Calculations on Al2GaN4Sc [P4mm] (at 4 GPa) with M08-HX yield a calculated band gap of 4.67 eV.
With LDA, we obtain for scandium arsenate [Cmmm] a mean atomic volume of 10.4 Å^3/atom.
Calculations on KLiO [Cmce] with PBEsol yield a mean atomic volume of 14.5 Å^3/atom.
Calculations on lutetium niobate [F-43m] with SevenNet-0 (machine-learned potential) yield a longitudinal sound velocity vl (polycrystalline) of 5.137 km/s, a vt (polycrystal) of 1.782 km/s and an elastic Debye temperature θD of 190.9 K.
With SOGGA, we obtain for NiPt2W [Pmmm] a density of states N(E) averaged over approximately EF ± 0.2 eV of 0.688 states/eV per atom, an average electron speed at the Fermi level of 4.887 10⁵ m/s, an isotropic shear modulus μ (Hill approximation) of 146.7 GPa, an isotropic Young's modulus in the Voigt–Reuss–Hill (VRH) scheme of 379.9 GPa, an isotropic Poisson ratio (VRH) of 0.295 and a longitudinal sound velocity vl (polycrystalline) of 5.153 km/s.
Calculations on Cu2NiPt [I4/mmm] with PBEsol yield a vt (polycrystal) of 2.171 km/s and an elastic Debye temperature θD of 317.4 K.
Calculations on CdNiRhSn [F-43m] with PBEsol yield a lowest zone-center optical phonon frequency (negative if imaginary) of 112.9 cm-1.
With PET-MAD-S 1.6 (machine-learned potential), we obtain for Ti2SiC [P4/mmm] a maximum zone-centre vibrational frequency of the computational cell of 564.6 cm-1.